Calculated properties

With r2SCAN meta-GGA, we obtain for ScAlO3 (R3c) an εs of 15.
With DFT (PBEsol), we obtain for the strontium lead selenide SrPb2Se3 (P-3m1, No. 164) (remark: doubtful) an εs of 44.
With r2SCAN meta-GGA, we obtain for Ba2Nb2O7 (C2/m) (+1.5% uniaxial strain along [010]) an εs of 8.
With DFT (PBEsol), we obtain for CdRb2F2Cl2 (I4/mmm, No. 139) an εs of 7.